First-principles data

Q: What does RPBE//r²SCAN+rVV10 give for the etch step (*Si)3Si(NH2) + HF(g) → (*Si)2SiF(NH2) + *SiH (HF breaking the Si-Si back bond) on H-terminated Si(111) (one H per surface Si atom) (lateral cell size: 1.15 nm²) (remark: r2SCAN+rVV10 missed its lab check on barriers)?
A: The reaction barrier measured from the adsorbed initial state is 2.13 eV, the E(TS) − E(separated reactants) is 1.82 eV and the E$_a$ (reverse) is 1.69 eV.

Q: What does rev-vdW-DF2//r²SCAN+rVV10 give for the reaction C2H3O2* + H2O → AcOH + OH* at a full inhibitor layer of acetic acid (bound by AcOH + OH* → C2H3O2* + H2O; 3.4 per nm²) on amorphous SiO$_2$ surface with an OH density of 4.1 nm⁻² (1.45 nm² periodic slab model) (remark: r2SCAN+rVV10 missed its lab check on layers' densities and losses; one patch of a glass that a learned potential made; the saddle covers only part of the step; the slab has a lower form)?
A: The energy barrier with respect to the adsorbed state is 0.53 eV and the apparent barrier (transition state vs. separated reactants) is -0.03 eV.